Calculations on K2NiI6 (space group No. 128) with r2SCAN+rVV10 yield a volume of 35.3 Å³ per atom.
Calculations on Li3MgOsO5 (space group C2/c) with r2SCAN meta-GGA yield a formation energy of -2.04 eV per atom.
Calculations on Os6GaB3 (space group No. 194) with r2SCAN meta-GGA yield a bulk modulus of 340 GPa.
Calculations on LiNbCo2H6 (space group No. 225) (no spin) with r2SCAN meta-GGA yield a density of 5.52 g/cm³, a cohesive energy of 3.21 eV/atom and a states at Fermi level of 0.44 per eV per atom.
With r2SCAN+rVV10, we obtain for MnCu4Te2 (space group No. 166) a largest atomic moment of 4.30 μB, a magnetisation of 0.00 T, a size of the spin polarisation at Fermi level of 0.0 % and a lead of parallel spins over the best other order of -17 meV per magnetic atom.
Calculations on Os9Cu (space group No. 187) with DFT (PBE) yield a formation energy of 0.07 eV per atom.
With r2SCAN meta-GGA, we obtain for Ti6InAlN2 (space group No. 225) a formation energy of -0.99 eV per atom.
With r2SCAN meta-GGA, we obtain for V5O11 (space group P-1) a calculated least direct gap of 0.35 eV.
With r2SCAN+U+rVV10, we obtain for KLiMn2O4 (space group No. 11) a density of 4.12 g/cm³ and an energy above competing phases of 20 meV/atom.
With DFT (PBE), we obtain for TiBO3 (space group C2/c) a density of 4.08 g/cm³, an energy above competing phases of 107 meV/atom and a cohesive energy of 6.73 eV/atom.
With DFT (PBE), we obtain for SrHgO2 (space group R-3m) a density of 6.36 g/cm³, an energy above competing phases of -195 meV/atom and a cohesive energy of 3.72 eV/atom.
With r2SCAN meta-GGA, we obtain for Co3Ni (space group No. 225) a volume of 10.9 Å³ per atom.